ordered Sn0.1Si0.9 (No. 160) by PET-MAD-S 1.6 (machine-learned potential) => lowest Γ-point phonon frequency excluding acoustic modes (imaginary reported as negative) 56.42 cm⁻¹, orientation-averaged phonon thermal conductivity at 300 K 50.97 W/m-K, lattice thermal conductivity κ_⊥ (normal to c) at 300 K 67.38 W/m-K, c-axis lattice thermal conductivity at 300 K 18.14 W/m-K, average lattice thermal conductivity of the isotopically pure crystal at 300 K 55.51 W/m-K
SrPdO3 (No. 63) by PBEsol (remark: doubtful) => low-frequency dielectric constant 15.7
ZrPtSSe3 (Pm) by r2SCAN (remark: doubtful: it includes the strain energy of another functional's geometry) => ΔE_f -0.96 eV atom⁻¹
hcp Cd (P63/mmc), -2.25% uniaxial strain along [11-20] by r2SCAN => DOS within ~0.2 eV of E_F 0.216 states/eV per atom, unscreened plasma energy averaged over polarisation directions 7.921 eV, directionally averaged resistivity–mean free path product 12.16 10⁻¹⁶ Ω m²
Pb2Mn2S3Te (No. 6) by LDA (remark: not the ground state) => net magnetization 1.25 Bohr magnetons per atom
Na2SnZrTe4 (No. 10) by PET-OMAD-S (machine-learned potential) => ΔE_f -0.76 eV atom⁻¹
Ta2AuMg (No. 123), at the lattice parameters of Ta2AuAl by WC => DOS within ~0.2 eV of E_F 0.616 states/eV per atom, Fermi-surface average of v_F 5.069 10⁵ m/s
CaMg2NP (No. 123) by PBEsol (remark: without LO-TO splitting) => ω_max(Γ) 554 cm⁻¹
ordered Zr0.5Ti0.5N (No. 59) by rSCAN => computed bandgap 0.00 eV
KLuSe2 (P-3m1), +1% biaxial strain in the (10-10) plane by PET-MAD-S 1.6 (machine-learned potential) => total energy per atom referenced to zero strain 1.544 meV/atom, average in-plane normal stress (+ tensile, − compressive) 0.818 GPa
Mg2CoPtCu4 (No. 139) by HSE06 (remark: not the ground state) => ΔE_f -0.26 eV atom⁻¹
In3AlSbP3 (No. 25), at the lattice parameters of In3AlAsP3 by r2SCAN => mean NN distance 2.454 Å, ⟨d⟩ from the Sb site to its 4 NNs 2.654 Å
In4NPAs2 (No. 111) by PBEsol => cell volume per atom 23.8 Å3/atom
ordered Ta0.5Nb0.5W (No. 6) by HSE06 => computed bandgap 0.00 eV
Cd2Sn2AsP3 (No. 5) by PET-MAD-S 1.6 (machine-learned potential) => bulk elastic modulus 59 GPa
MoIn4 (No. 229) by WC => cell volume per atom 25.5 Å3/atom
CaCdZnTe2Se (No. 5) by LDA => ΔE_f -0.75 eV atom⁻¹
K2PtS2 (Cmc21) by PET-OMat-S (machine-learned potential) => VRH shear modulus G 13.57 GPa, VRH-averaged elastic modulus E 35.90 GPa, Poisson's ratio (Voigt–Reuss–Hill average) 0.323, polycrystalline P-wave velocity 3.446 km s⁻¹, transverse sound velocity v_t of the polycrystalline aggregate 1.762 km s⁻¹, Debye temperature (elastic) 199.3 K
In2Ga2AlAs5 (No. 119) by HSE06 (remark: doubtful: it includes the strain energy of another functional's geometry) => ΔE_f -0.44 eV atom⁻¹
HgZnSe2 (R3m) by r2SCAN (remark: doubtful: the gap is so narrow that the bands may be crossed or inverted) => computed min. direct gap 0.098 eV
Ba3SnS4 (Pmm2), at 6 GPa by r2SCAN => D_calc 5.061 g/cm³, mean NN distance 2.850 Å, shortest Sn nearest-neighbour distance 2.574 Å, longest Sn bond length in the first coordination shell 2.711 Å, volume change -13.92 %
InSe (No. 140) by PET-OMAD-S (machine-learned potential) => cell volume per atom 26.4 Å3/atom
KCd2InTeSe3 (No. 8) by r2SCAN => ΔE_f -0.80 eV atom⁻¹
BaFeSO (No. 11) by HSE06 => cell volume per atom 20.0 Å3/atom